DFT results

[DD-RSH-CAM] orthorhombic Ta₃N₅, La_{Ta} center, Wyckoff position 8f, coordinated by 6 N at 2.09 Å on average: minimum La–N interatomic distance in charge state +4 = 2.18 Å, magnitude of the La displacement from its lattice site for defect charge +4 = 1.74 Å, minimum La–N interatomic distance in charge state 0 = 2.34 Å, magnitude of the La displacement from its lattice site for defect charge 0 = 0.52 Å, minimum La–N interatomic distance in charge state -2 = 2.19 Å, magnitude of the La displacement from its lattice site for defect charge -2 = 0.28 Å
[r²SCAN] monoclinic scandium aluminum nitride (ScAl₇N₈) in Cm, #8, La_{Al} center, ordered alloy, Wyckoff position 2a, coordinated by 4 N at an average distance of 1.91 Å: minimum La–N interatomic distance in charge state +1 = 2.27 Å, magnitude of the La displacement from its lattice site for defect charge +1 = 0.18 Å, minimum La–N interatomic distance in charge state 0 = 2.30 Å, magnitude of the La displacement from its lattice site for defect charge 0 = 0.02 Å, minimum La–N interatomic distance in charge state -1 = 2.29 Å, magnitude of the La displacement from its lattice site for defect charge -1 = 0.15 Å
[r²SCAN] YAl3N4 in Cm, La on Al's site, an ordered alloy, on the 2a site with 4 N neighbours at a mean 1.96 Å: minimum La–N interatomic distance in charge state 0 = 2.33 Å, magnitude of the La displacement from its lattice site for defect charge 0 = 0.05 Å
[HSE] Al7BN8 in Cm, La on B's site, an ordered alloy (remark: this charge state isn't settled): minimum La–N interatomic distance in charge state 0 = 2.31 Å, magnitude of the La displacement from its lattice site for defect charge 0 = 0.11 Å, minimum La–N interatomic distance in charge state -2 = 2.29 Å, magnitude of the La displacement from its lattice site for defect charge -2 = 0.07 Å